First-principles data

Compound & Case & Theory & Remark & Work function of the uncoated surface [eV] \\
\hline
adsorbate-free RuAl(110) & ordered monolayer of the thiol C4H10S (R-SH → RS* + ½ H2, R = butyl), 3.99 × 10¹⁴ molecules/cm², 1 per cell & optB88-vdW on rev-vdW-DF2 geometries & not checked against measurements; r2SCAN+rVV10's magnetism here may be an artefact; noisy by about 0.05 eV & 4.92 \\
Mo(110) (clean surface) & ordered monolayer of the phosphonic acid C11H26NO3P (R-PO(OH)2 → RPO3H* + ½ H2, R = 11-aminoundecyl), 3.58 × 10¹⁴ molecules/cm², 1 per cell & optB88-vdW on rev-vdW-DF2 geometries & not checked against measurements; noisy by about 0.05 eV & 4.85 \\